{"formula": "NiPd2Co2", "sg": "I4mm", "xc": "HSE", "magnetic moment per atom [μB/atom]": 1.10}
{"formula": "VLaO3", "sg": "Imma", "xc": "r²SCAN", "magnetic moment per atom [μB/atom]": 0.40}
{"formula": "VMn3Se6", "sg": "R-3", "case": "+1.6% biaxial strain in the (0001) plane, other dimensions held", "xc": "r²SCAN", "magnetic moment per atom [μB/atom]": 1.40}
{"formula": "CoCeSi", "sg": "P4/nmm", "case": "+1.5% [001] uniaxial strain, lateral dimensions fixed", "xc": "r2SCAN+rVV10", "magnetic moment per atom [μB/atom]": 0.42}
{"formula": "TiIn2RbCl6", "sg": "R3", "xc": "HSE12s", "magnetic moment per atom [μB/atom]": 0.10}
{"formula": "CuCo5Ti6", "sg": "Immm", "xc": "r²SCAN", "magnetic moment per atom [μB/atom]": 0.30}
{"formula": "OsCoBa2O6", "sg": "Fm-3m", "xc": "r²SCAN", "remark": "not the ground state", "magnetic moment per atom [μB/atom]": 0.47}
{"formula": "Ni2VSe6", "sg": "C2/m", "case": "with the lattice vectors of VNi2Te6", "xc": "HSE", "remark": "doubtful: the cells may be in different spin or electronic states, so their differences needn't come from the stated change", "magnetic moment per atom [μB/atom]": 0.11}